At the MS-PBEl level, InTi3N [Pm-3m, No. 221] (-2.4% uniaxial strain along [001], other dimensions held) shows a strain energy per atom of 3.127 meV/atom and a uniaxial stress (tension positive) of -3.834 GPa. According to PET-OMat-S (machine-learned potential), Pt5Fe [C2/m, No. 12] (-2% biaxial strain in the (100) plane) has a strain energy per atom of 8.436 meV/atom and an avg. in-plane stress (+ = tension) of -3.936 GPa. According to PET-OMat-S (machine-learned potential), CuAgC4N6 [Amm2] (-1% biaxial strain in the (001) plane) (remark: doubtful: it relaxed to a cell whose proportions differ from the given one's by over 8%) has a strain energy per atom of 0.230 meV/atom and an avg. in-plane stress (+ = tension) of -0.232 GPa. According to SG4, Zn3Hg3Se4Te2 [Cm, No. 8] (+0.8% biaxial strain in the (100) plane) has a strain energy per atom of 0.673 meV/atom and an avg. in-plane stress (+ = tension) of 0.508 GPa. At the DFT (r2SCAN) level, wurtz-stannite Cu2MgSiSe4 (+3% biaxial strain in the (010) plane) shows a strain energy per atom of 13.24 meV/atom and an avg. in-plane stress (+ = tension) of 3.265 GPa. At the PET-MAD-S 1.6+D3(BJ) (machine-learned potential) level, Bi6S2Te7 [C2/m, No. 12] (-4.5% biaxial strain in the (100) plane) shows a strain energy per atom of 14.84 meV/atom and an avg. in-plane stress (+ = tension) of -0.710 GPa. According to DFT (LDA), InFe6Sb [P4/mmm, No. 123] (+1.2% biaxial strain in the (001) plane) has a strain energy per atom of 1.549 meV/atom and an avg. in-plane stress (+ = tension) of 1.644 GPa. According to PET-MAD-S 1.6 (machine-learned potential), CaTi2O4-type magnesium aluminium oxide (+2.4% biaxial strain in the (001) plane) has a strain energy per atom of 13.11 meV/atom and an avg. in-plane stress (+ = tension) of 9.798 GPa. According to DFT (r2SCAN), CoMn2Si3 [Cmmm, No. 65] (+3% uniaxial strain along [100]) (remark: doubtful) has a strain energy per atom of 9.376 meV/atom. According to MACE-MPA-0 (machine-learned potential), AlCuCoRu [P4mm, No. 99] (+4.5% shear strain between [001] and [110]) has a strain energy per atom of 9.879 meV/atom and a τ of 5.641 GPa. At the CHGNet 0.3.0 (machine-learned potential) level, CoNi5Cu4 [P4/mmm] (-0.8% uniaxial strain along [100]) shows a strain energy per atom of 0.334 meV/atom and a uniaxial stress (tension positive) of -1.262 GPa. At the MACE-MPA-0 (machine-learned potential) level, In2Au3Pd3 [Pmmm, No. 47] (-1% uniaxial strain along [001]) shows a strain energy per atom of 0.331 meV/atom and a uniaxial stress (tension positive) of -0.593 GPa.